Calculated properties

Crystal  Space group  Case  Functional  Remark  Result
IrPdIn$_2$  P4/mmm, tetragonal  -  r2SCAN+rVV10  -  density 13.00 g/cm³; cohesive energy 4.71 eV/atom; states at Fermi level 0.212 per eV per atom
NbAsO$_4$  Pna2$_1$, orthorhombic  -  DD-r2SCANH with spin-orbit coupling  -  excess of the least direct gap over the band gap by DD-r2SCANH 0.05 eV
Tl$_2$W$_3$Te$_7$I$_6$(10-12)  P31m, trigonal  -  r2SCAN+rVV10  may be polar  surface energy 0.12 J/m2
CrB2  R-3m  (01-15) surface  r²SCAN  -  surface energy 2.67 J/m2
Sr$_2$Bi$_2$CuTi$_3$O$_{12}$(101)  C2, monoclinic  -  r²SCAN  -  surface energy 0.83 J/m2
SrMgZnN$_2$  P3m1, trigonal  -  HSE06  -  calculated least direct gap 2.10 eV
CdGaAsS  Pmn2$_1$, orthorhombic  -  HSE06  -  calculated least direct gap 1.56 eV
ZnBeTe$_2$(210)  Pna2$_1$, orthorhombic  -  r²SCAN  -  surface energy 0.33 J/m2
Ti$_2$Nb$_2$C$_3$N(01-18)  R-3m, rhombohedral  -  r²SCAN  -  work function 3.46 eV
Cu$_2$BeGeS$_4$  I-4, tetragonal  temperature: 300, grain: 20  Boltzmann equation in PET-MAD, on a structure that the potential relaxed and DFT didn't  -  mean lattice thermal conductivity at 300 K by the Boltzmann equation in a learned potential 6.86 W/(m K); lattice thermal conductivity in its best direction at 300 K by the Boltzmann equation in a learned potential 6.93 W/(m K); lattice thermal conductivity in its worst direction at 300 K by the Boltzmann equation in a learned potential 6.83 W/(m K); ratio of the best direction's lattice thermal conductivity to the worst's at 300 K by the Boltzmann equation in a learned potential 1.01; mean lattice thermal conductivity with one isotope of each element at 300 K by the Boltzmann equation in a learned potential 6.92 W/(m K); mean width of the phonons, as a share of their frequency, at 300 K by the Boltzmann equation in a learned potential 2.00 %
BaPt$_3$Si  P4mm, tetragonal  -  PBEsol  -  density 13.01 g/cm³; energy above competing phases 8 meV/atom; states at Fermi level 0.16 per eV per atom
AlCr(BO$_3$)$_2$  R-3, rhombohedral  -  HSE06  -  calculated band gap 4.99 eV